formula, space group, functional, calculated electronic band gap [eV]
V3O2F5, "Immm, no. 71", DFT-HSE06, 2.48
Cd2LiNaF6, "R3, no. 146", DFT-HSE06, 5.76
Ti7ZrBa8O24, "I4mm, no. 107", GW (G₀W₀@r²SCAN), 3.60
Li6Fe2O7, P-1, DFT-HSE06, 2.59
PaZnF6, "Fm-3m, no. 225", DFT-r2SCAN, 1.61
Au2Cu3Mn, "Fddd, no. 70", DFT-r2SCAN, 0.00
C26H48N2O4, "P-1, no. 2", DFT-HSE06, 4.77
CaNiTiP3O12, "R3c, no. 161", DFT-HSE06, 0.00